* P21/m ZrTe3(001) on P42/mnm MgF2(100): r²SCAN+rVV10 (remark: this method failed a lab check: work of separation) work of separation 0.189 J/m²
* Ti2GaN (0001) on a Na2O (111) substrate: r²SCAN+rVV10 (remark: this method failed a lab check: work of separation) work of separation 0.506 J/m²
* Ti5Si3 (0001) on a SrZn2As2 (0001) substrate: r²SCAN+rVV10 (remark: this method failed a lab check: work of separation) work of separation 2.86 J/m²
* Sr3P4 (110) on an AlInP2 (100) [zincblende (110)] substrate, coincidence cell 2: r²SCAN+rVV10 work of separation 0.837 J/m², minimum interfacial distance 2.36 Å, interfacial dipole -1.29 eV